First-principles data

the elementary step SiH2N(CH3)2* → SiHN(CH3)2* + H* at the Co/Si-terminated (110) surface of CoSi2 was studied in optB88-vdW//rev-vdW-DF2 (remark: the same calculation in rev-vdW-DF2 missed its lab check), where its transition-state energy relative to the adsorbed reactant equals 0.15 eV.
An ordered monolayer of the alcohol C8H18O (R-OH → RO* + ½ H2, R = octyl) on (110) face of bare tantalum was studied in rev-vdW-DF2 (remark: this kind of calculation missed its lab check), where its optimal packing density among 3.72, 4.35 and 5.21 (lowest energy per molecule) equals 3.72 molecules/nm².
Within rev-vdW-DF2, an ordered monolayer of the alcohol C4H10O (R-OH → RO* + H*, R = butyl, H* on a surface anion) on bare rutile GeO2(110) (3.74 molecules per nm², 2 per cell) (remark: this kind of calculation missed its lab check; sensitive to the slab's thickness; such changes were mostly too negative; protons moved, so the layer isn't quite the equation's product) is found to have a surface-dipole contribution to the work function change on coating (vacuum-level step, no band bending) of -2.28 eV.
Within r2SCAN, V_O close to the interface of SiO2 with unstrained Si0.25Ge0.75(001) (4.0 Å into the amorphous SiO2 from interface 1, at a site bonded to 2 Si) (remark: one site in one model; shallow levels aren't counted) is found to have a charge state stable throughout the band gap of Si0.25Ge0.75 of 0.00 e.
Ti/Cu(111) (single adatom, 3% biaxial compression) was studied in r2SCAN+rVV10, where its shortest distance to an Cu atom at the transition state of the lowest-barrier hop equals 2.45 Å, its perpendicular height at the transition state for the most favourable hop, referenced to the clean surface's highest atom equals 1.93 Å, its Bader charge at the transition state for the most favourable hop equals 1.00 e and its absolute Hirshfeld spin moment of the adatom at the saddle point of the easiest hop equals 1.90 Bohr magnetons.
Within r2SCAN ΔSCF on HSE06 geometries, an N atom (bonded to 4 Si at 1.86 to 1.95 Å; 3.2 Å from the defect's centre; 3.8 Å into the amorphous Si3N4 from the interface at the Ga face (0001) of GaN) at an N vacancy (charge +1; 5.3 Å into the amorphous Si3N4 from the interface at the N face (000-1) of GaN) in a stack of slab of GaN with Si3N4-covered polar faces (remark: atoms' shifts narrowly missed their lab check; one small model of the interface; includes a wider rearrangement of the stack; atoms move off their sites; a bond of the stack has broken; includes this model's interface dipole) is found to have a N 1s XPS chemical shift relative to the average binding energy inside defect-free GaN of 1.58 eV.
substitutional Cl at the O site in amorphous Ga2O3 (mean over sites) was studied in HSE06 (relaxed in HSE06) (remark: a learned potential made the glass; not checked against measurements), where its Fermi level, counted upwards from the conduction band minimum, at which the ion takes two electrons and parts into a neutral O vacancy and a distant ion (charge +1) equals -0.44 eV.
A Ga atom (bonded to 4 O at 1.82 to 1.90 Å) in amorphous Ga-Zn-O with Ga:Zn = 1:2 (defect-free, quenched sample 4) was studied in r2SCAN (remark: such values missed their lab check; a learned potential made the glass), where its C_Q(⁷¹Ga) equals 21.3 MHz and its asymmetry parameter η of the electric field gradient tensor equals 0.20.
An In atom (with a share of the trapped electrons; neighbours O at 2.17, 2.19, 2.23, 2.38 and 2.50 Å; nearest metal In at 2.86 Å; 1.93 Å from the defect) at an O vacancy holding one H (charge -1; as H on metal; the missing O was bonded to 2 In and 1 Zn; nearest metals In at 1.8 Å, In at 1.9 Å, Zn at 2.2 Å, Ga at 3.3 Å and Zn at 3.5 Å) in amorphous InGaZnO4 (cooled at 3 K/ps) was studied in r2SCAN (remark: not checked against measurements; a learned potential made the glass; it may ionize in a larger cell; metals trap two of the electrons, and in HSE06 such forms are almost never as stable as charge +1; without the cell's charged background, about 0.2 eV higher per unit of positive charge; with the core hole its sign may differ), where its In 1s binding energy shift without final-state effects, relative to the In average in the defect-free film equals 0.14 eV and its initial-state In 1s core-level binding energy shift relative to the same atom in the defect-free structure equals 0.33 eV.
gaseous TeMe(NEt2) (name: (diethylamido)(methyl)tellurium) was studied in ωB97M-V//ωB97X-D3(BJ) (remark: not checked against measurements), where its IP_vert equals 7.70 eV, its adiabatic EA (anion relaxes to weakly associated fragments) equals 0.39 eV and its VDE (anion optimizes to a loose complex of fragments) equals 2.03 eV.
Within PBEsol ΔSCF on r2SCAN+rVV10 geometries, a Cl atom (bonded to Ge of the surface) of the adsorbed product of the step SiCl3* → SiCl2* + Cl* (earlier: Si2Cl6 dissociates at its bond to SiCl3; SiCl3 = trichlorosilyl) on bare Ge(100), with buckled dimers (p(2×2)) (coverage 0.78 per nm²) (remark: not checked against measurements; the product may have lower forms) is found to have a Cl 2p3/2 binding energy minus that of Cl bonded to Si in gaseous Si2Cl6 of -3.39 eV.
Within HSE06, a vacancy of Be next to a vacancy of Be in wurtzite BeO (space group P63mc) (in its lowest form at each charge) (remark: not checked against measurements) is found to have a P_min (q = 0), lowest principal value of the elastic dipole tensor Pij (P > 0 for expansion) of 1.4 eV, a second-largest principal component of the elastic dipole tensor for charge state 0 (positive if the defect expands the lattice) of 7.8 eV and a maximum eigenvalue of the elastic dipole tensor Pij for q = 0 (positive = expansive) of 12.2 eV.
Within PW6B95-D3(BJ)//ωB97X-D3(BJ), the reactant complex of the gas-phase reaction Hf(N(CH3)2)3Cp + cyclo[NHSiH2NHSiH2] → Hf(NHSiH2NHSiH2(cyclo[CHCHCHCHCH]))(N(CH3)2)3 (singlet; second reactant: a molecular model of a silazane ring of two Si; surface modeled: silicon nitride) (remark: not checked against measurements; a structure keeps a stray imaginary mode) is found to have a 298 K enthalpy referenced to the isolated reactants of -57.6 kJ/mol.
Within rev-vdW-DF2, adsorbed HCN → adsorbed CN + adsorbed H on η2-CuAl(001) with Al/Cu termination, lattice axes labelled so that b < c < a (remark: not checked against measurements) is found to have a reaction energy relative to isolated adsorbed species, without coadsorbate interactions of -0.13 eV.
A Si atom (bonded to 4 Si at 2.35 to 2.38 Å; 3.8 Å from the defect's centre; 9.3 Å into the Si from the interface) at a Si vacancy (charge 0; 9.3 Å into the Si from the interface) in a stack of Si3N4/Si(001) stack was studied in HSE06 (remark: one small model of the interface), where its IAO-derived net atomic charge q(Si) in the ground state equals 0.00 e.
An N atom (in H7N3Ta; bonded to 2 H and Ta; one of 2 alike) of the adsorbed product of the step N-H* + N-Ta(NH2)4* → (N)2Ta(NH2)3* + NH3 (earlier: TaCl5 binds at N-H and loses Cl as HCl, then NH3 replaces the grafted group's Cl with NH2, releasing HCl (four times)) on AlN(10-10) with one NH2 adsorbed at each top-layer Al site and one H at each top-layer N site (coverage 1.08 per nm²) was studied in HSE06 ΔSCF on r2SCAN+rVV10 geometries (remark: its lab check passed, but had no case like this; one NH2 had gained or lost an atom beforehand, which the equation doesn't show; the product may have lower forms), where its BE(N 1s) relative to E_vac of the surface prior to adsorption (single-line experimental calibration) equals 402.40 eV and its N 1s chemical shift referenced to the substrate's own N 1s line equals 1.46 eV.